compound, symmetry, method, remark, formation energy referenced to the P-31m phases of BaBi2O6 and BaBi2S6 [meV atom⁻¹]
BaBi2S2O4, C2, r2SCAN+D3(BJ), doubtful: it includes the strain energy of another functional's geometry, -12.81